Calculated properties

Formula & Space group & System & Method & Remark & Result \\
\hline
Ag$_2$GaAlO$_4$ & P$\bar{3}$m1, #164 & N incorporated on the O sublattice, 2d site at (1/3, 2/3, 0.08) & DD-RSH-CAM & further charges may be stable & charge-state transition level (0/+1) referenced to the VBM 0.23 eV; charge-state transition level (0/+1) under the CBM 2.85 eV; charge-state transition level (-1/0) referenced to the VBM 1.19 eV; charge-state transition level (-1/0) under the CBM 1.89 eV \\
TeSe2 & R-3m & interstitial Te & r2SCAN+rVV10 with HSE06 band edges & further charges may be stable & charge-state transition level (0/+1) referenced to the VBM 0.41 eV; charge-state transition level (0/+1) under the CBM 0.00 eV \\
AgGeSiP$_3$ & Cm, #8 & P vacancy, Wyckoff site 2a, x = 0.5, y = 0, z = 0.29 & HSE06 & - & charge-state transition level (-1/0) referenced to the VBM 0.04 eV; charge-state transition level (-1/0) under the CBM 0.27 eV \\
Cu$_2$CdGeTe$_2$Se$_2$ & C2, #5 & vanadium incorporated on the Cu sublattice & r2SCAN+rVV10 with HSE06 band edges & further charges may be stable & charge-state transition level (+1/+2) referenced to the VBM 0.21 eV; charge-state transition level (+1/+2) under the CBM 0.58 eV \\